DFT results

Compound	System	Functional	Remark	Result
GeO2 on Ge(001)	Ge atom (bonded to 1 H at 1.62 Å and 3 Ge at 2.44 Å; bonded to the added H; 3.9 Å into the Ge from the interface) at interstitial H (charge -1; 5.0 Å into the Ge from the interface) in a stack	PBEsol ΔSCF on HSE06 geometries	atoms' shifts narrowly missed their lab check; one small model of the interface	ΔBE (Ge 2p, same atom, with defect minus without) -0.47 eV; Ge 2p initial-state shift referenced to the same atom without the defect -0.52 eV; ΔEB^final(Ge 2p), screening term only, vs. the same atom without the defect 0.05 eV
fully strained Si₀.₅Ge₀.₅ on Si(001)	Ge atom (bonded to 3 Si at 2.40 to 2.66 Å and 1 Ge at 2.44 Å; 3.5 Å from the defect's centre; 0.9 Å into the Si0.5Ge0.5 from the interface) at a Ge vacancy (charge -2; 3.5 Å into the Si0.5Ge0.5 from the interface) in a stack	HSE06 ΔSCF	atoms' shifts narrowly missed their lab check; one small model of the interface	Ge 2p core-level shift relative to the mean binding energy inside defect-free Si₀.₅Ge₀.₅ -0.89 eV